1. orthorhombic Rb$_{2}$LiBi (Cmcm), (001) biaxial strain, ε = +2%: DFT-r2SCAN computed minimum direct band gap 0.846 eV
2. rhombohedral ordered Sn$_{0.2}$Si$_{0.8}$C (R3m): HISS computed minimum direct band gap 3.528 eV
3. 27R-SiC (R3m), uniaxially strained by -3% along [1-100]: r2SCAN0 computed minimum direct band gap 5.192 eV; vs measured: unstrained SiC (cubic, F-43m): smallest direct gap 6.0 eV (300 K)
4. trigonal SnHgS$_{2}$ (P3m1): DFT-HSE06 (remark: doubtful: two programs disagree under PBEsol) computed minimum direct band gap 1.125 eV